Q: What does r2SCAN+D3(BJ) give for ZrSeTe [C2/m, monoclinic]?
A: The shortest distance from Zr to another atom is 2.677 Å.